formula, system, theory, shortest bond from adsorbate C to surface Mo [Å], C-C bond length within the adsorbate [Å], C-H bond length within the adsorbate [Å]
CHC adsorbed on Mo(110) with an O precoverage of 6.2 nm⁻², 1.12 nm² surface supercell, rev-vdW-DF2, 1.97, 1.39, 1.10